Computed values

crystal	space group	theory	maximum IR mode intensity [km/mol per formula unit]	total integrated infrared absorption intensity per unit volume [km/mol per Å³]	ratio of strongest-line to total infrared intensity (I_max/I_tot) [%]	maximum phonon frequency ω_max at the Gamma point (no NAC) [1/cm]
K2TaNbO6	R3m	r²SCAN	4229	147.20	22	914
orthorhombic SeO2	Ama2	r²SCAN	643	48.82	30	931
Ti2PoO6	P-31m	r²SCAN	6808	192.58	33	699